First-principles data

| crystal | symmetry | case | method | remark | formation energy [eV] |
|---|---|---|---|---|---|
| monoclinic Ge<sub>2</sub>N<sub>4</sub>Si | Pm, monoclinic | neutral N vacancy (V<sub>N</sub>) (site 8 of 8), 28-atom cell, from the pure elements | DFT (LDA) | doubtful: it includes the strain energy of another functional's geometry | 2.87 |
| B3 zinc oxide | - | neutral Zn vacancy (V<sub>Zn</sub>), 32-atom cell, Zn-rich | DFT (PBE) | - | 5.25 |
| MoAl5 | R-3c | neutral Mo vacancy, 48-atom cell, Al-rich | PET-OMAD-S (machine-learned potential) | - | 1.62 |
| rhombohedral ordered W<sub>0.5</sub>Mo<sub>0.5</sub>S<sub>2</sub> | R3m, rhombohedral | neutral W vacancy (V<sub>W</sub>), 24-atom cell, from the pure elements | PET-OMat-S+D3(BJ) (machine-learned potential) | - | 6.32 |
| TaNb2Al9 | Immm | neutral Al vacancy (site 4 of 4), 36-atom cell, from the pure elements | DFT (PBEsol) | - | 2.30 |
| trigonal Al<sub>3</sub>Pt<sub>2</sub> | P-3m1, trigonal | neutral Al vacancy (V<sub>Al</sub>) (6-fold site), 30-atom cell, Al-rich | DFT (PBE) | doubtful: it includes the strain energy of another functional's geometry | 2.17 |
| sodium chloride | - | neutral interstitial Cu atom (Cu<sub>i</sub>), 32-atom cell, Na-rich | DFT (PBEsol) | - | 4.12 |
| HgZnS2 | P3m1 | neutral Hg-on-Zn antisite, 36-atom cell, from the pure elements | MACE-MPA-0+D3(BJ) (machine-learned potential) | - | 1.23 |
| hexagonal manganese diboride | P6/mmm, hexagonal | neutral Mn vacancy (V<sub>Mn</sub>), 24-atom cell, Mn-rich | MACE-MPA-0 (machine-learned potential) | - | 1.67 |
| monoclinic C<sub>3</sub>Si<sub>7</sub> | Cm, monoclinic | neutral Si vacancy (V<sub>Si</sub>) (site 7 of 7), 30-atom cell, Si-rich | DFT (PBEsol) | doubtful: it includes the strain energy of another functional's geometry | -0.78 |
| monoclinic ordered Hf<sub>0.5</sub>Ti<sub>0.5</sub>O<sub>2</sub> | C2/m, monoclinic | neutral Hf vacancy (V<sub>Hf</sub>), 36-atom cell, from the pure elements | DFT (PBE) | doubtful | 13.75 |
| tetragonal CN<sub>2</sub>Nb<sub>2</sub>Ti | I4mm, tetragonal | neutral Ti vacancy (V<sub>Ti</sub>), 30-atom cell, from the pure elements | DFT (PBE) | - | 2.82 |
| rhombohedral C<sub>2</sub>TaZr | R-3m, rhombohedral | neutral Ta vacancy (V<sub>Ta</sub>), 28-atom cell, from the pure elements | DFT (PBE) | - | 6.32 |
| monoclinic ordered ZnSe<sub>0.5</sub>Te<sub>0.5</sub> | Pm, monoclinic | neutral Te vacancy (V<sub>Te</sub>) (site 1 of 3), 24-atom cell, from the pure elements | DFT (LDA) | doubtful: it includes the strain energy of another functional's geometry | 3.62 |
| trigonal NbS<sub>3</sub>TeW | P3m1, trigonal | neutral W vacancy (V<sub>W</sub>), under +0.8% of biaxial strain in the (0001) plane (on the ordered crystal's own axes), 24-atom cell, from the pure elements | rev-vdW-DF2 | - | 3.05 |
| ZrTiSi4 | Amm2 | neutral Ti vacancy, 30-atom cell, from the pure elements | optB88-vdW | doubtful: it includes the strain energy of another functional's geometry | 2.55 |
| trigonal HfN<sub>4</sub>Nb<sub>2</sub>Ta | P3m1, trigonal | neutral Nb vacancy (V<sub>Nb</sub>) (site 2 of 2), 32-atom cell, from the pure elements | AM05 | doubtful: it includes the strain energy of another functional's geometry | 3.32 |
| monoclinic ordered ZrSi<sub>0.5</sub>Ge<sub>0.5</sub>O<sub>4</sub> | C2, monoclinic | neutral Ge antisite on the Zr site (Ge<sub>Zr</sub>) (site 2 of 2), 24-atom cell, from the pure elements | DFT (PBEsol) | doubtful: it relaxed to a cell whose proportions differ from the given one's by over 8% | 7.47 |
| monoclinic ordered In<sub>0.6</sub>Ga<sub>0.4</sub>P<sub>0.6</sub>As<sub>0.4</sub> | Cm, monoclinic | neutral As vacancy (V<sub>As</sub>) (next to 1 Ga and 3 In), 30-atom cell, from the pure elements | DFT (LDA) | doubtful: it includes the strain energy of another functional's geometry | 2.23 |
| monoclinic ordered Ge<sub>0.25</sub>Si<sub>0.75</sub>O<sub>2</sub> | P2/m, monoclinic | neutral Ge vacancy (V<sub>Ge</sub>), 72-atom cell, from the pure elements | MACE-MPA-0 (machine-learned potential) | - | 9.20 |
| ordered GaTe<sub>0.25</sub>Se<sub>0.25</sub>S<sub>0.5</sub> | - | neutral Ga antisite on the Te site (Ga<sub>Te</sub>) in a sheet, 32-atom cell, from the pure elements | DFT (r2SCAN) | doubtful | 2.61 |
| rhombohedral BGaP<sub>2</sub> | R3m, rhombohedral | neutral P vacancy (V<sub>P</sub>) (next to 3 B and 1 Ga), under +1% of biaxial strain in the (0001) plane ({111} on the underlying cubic axes), 28-atom cell, from the pure elements | DFT (PBEsol) | doubtful: it includes the strain energy of another functional's geometry | 3.18 |
| orthorhombic ordered In<sub>0.5</sub>Al<sub>0.5</sub>P<sub>0.75</sub>As<sub>0.25</sub> | Amm2, orthorhombic | neutral Al vacancy (V<sub>Al</sub>) (next to 2 As and 2 P), 32-atom cell, from the pure elements | MACE-MPA-0 (machine-learned potential) | - | 3.40 |
| trigonal Ge<sub>2</sub>Si | P3m1, trigonal | neutral Si antisite on the Ge site (Si<sub>Ge</sub>) (site 8 of 8), 36-atom cell, Si-rich | PET-OMat-S (machine-learned potential) | - | 0.02 |
| monoclinic CuO<sub>2</sub>Sn | Pm, monoclinic | neutral Sn vacancy (V<sub>Sn</sub>) (site 2 of 3), 24-atom cell, from the pure elements | DFT (PBE) | doubtful: it includes the strain energy of another functional's geometry | 1.73 |
| trigonal ordered Si<sub>0.5</sub>Ge<sub>0.5</sub> | P-3m1, trigonal | neutral Ge antisite on the Si site (Ge<sub>Si</sub>) (next to 4 Si), under -1.2% of biaxial strain in the (0001) plane, 32-atom cell, Si-rich | DFT (PBEsol) | - | -0.03 |
| hexagonal CRe<sub>2</sub> | P6<sub>3</sub>/mmc, hexagonal | neutral Re vacancy (V<sub>Re</sub>), 24-atom cell, C-rich | DFT (r2SCAN) | - | 4.54 |
| YIn2N3 | P-3m1 | neutral Y vacancy, 24-atom cell, from the pure elements | MACE-MPA-0 (machine-learned potential) | - | 6.38 |
| 2H-WS2 | P63/mmc | neutral W interstitial, 24-atom cell, S-rich | DFT (LDA) | doubtful: it includes the strain energy of another functional's geometry | 6.33 |
| trigonal C<sub>2</sub>SiW | P3m1, trigonal | neutral Si antisite on the C site (Si<sub>C</sub>) (next to 3 Si and 1 W), 32-atom cell, from the pure elements | PET-MAD-S 1.6 (machine-learned potential) | - | 2.58 |
| Ga4TeSe3 | P3m1 | neutral H interstitial, 32-atom cell, from the pure elements | PBE+D3 | doubtful: it includes the strain energy of another functional's geometry | 1.25 |
| theta-alumina | C2/m, monoclinic | neutral O self-interstitial (O<sub>i</sub>), 30-atom cell, O-rich | WC | doubtful: it includes the strain energy of another functional's geometry | 2.27 |